pair of bare Mo(110) and, as its reference, amorphous SiO2 with 4.1 OH/nm², initial uptake of MoO2Cl2 after the inhibitor butyl(dimethylamino)dimethylsilane (100 Pa; a full layer wherever it stays), at 10 Pa precursor / transition-state theory on rev-vdW-DF2//r2SCAN+rVV10 (no better than guessing on published processes) (remark: this method missed its lab check on sticking probabilities; first steps on ideal surfaces, not a film's selectivity; one patch of a glass that a learned potential made; the slab has a lower form; this approach missed its lab check on selectivity; uptake on Mo(110) is rough; uptake on SiO2 may be too high) / log10 of the uptake rate ratio of Mo(110) to SiO2 at 250 °C 9.7 / log10 of the uptake rate ratio of Mo(110) to SiO2 at 400 °C 8.5